DFT results

| formula | space group | system | functional | remark | result | experimental value |
|---|---|---|---|---|---|---|
| C3H5N3O8 | Cmc21 | at 4 GPa | HISS | - | computed smallest direct gap 6.431 eV | - |
| orthorhombic WS3 | Pbcn, No. 60 | at 1.5 GPa | DD-r²SCANH | - | computed smallest direct gap 1.264 eV | - |
| Cu2B2SSe3 | P1 | - | HSEsol | - | computed smallest direct gap 2.331 eV | - |
| chalcopyrite AgGaS2 | I-42d | -1.6% biaxial strain in the (110) plane | DFT-r2SCAN | - | computed smallest direct gap 1.605 eV | unstrained AgGaS2 (chalcopyrite, I-42d): band gap = 2.7 eV (298 K) |
| monoclinic ordered NbReS3.5Te0.5 | Pm, No. 6 | +1.5% uniaxial strain along [010], other dimensions held | HSE06+D3 | - | computed smallest direct gap 1.550 eV; strain energy 3.153 meV per atom; σ_uniaxial (tensile > 0) 3.127 GPa | - |
| trigonal Al5InAs3P3 | P3m1, No. 156 | - | DFT-PBEsol | - | computed smallest direct gap 1.175 eV | - |
| rhombohedral ordered Hg0.75Zn0.25S0.25Te0.75 | R3m, No. 160 | +5.4% shear strain between [11-20] and [0001] | evGW@r²SCAN | doubtful: the cell may not be fully relaxed | computed smallest direct gap 0.418 eV | - |
| orthorhombic SnZnAsP | I212121, No. 24 | +1.2% uniaxial strain along [100] | DFT-HSE06 | - | computed smallest direct gap 1.129 eV; harmonic mean of the directional hole effective masses 0.170 m₀; strain energy 0.677 meV per atom; σ_uniaxial (tensile > 0) 0.830 GPa | - |